| formula | symmetry | system | functional | density of states within about 0.2 eV of the Fermi level [states/eV per atom] | mean Fermi velocity [10⁵ m/s] |
|---|---|---|---|---|---|
| WHf3 | No. 71 | in the Ta3W lattice | rev-vdW-DF2 | 1.074 | 4.128 |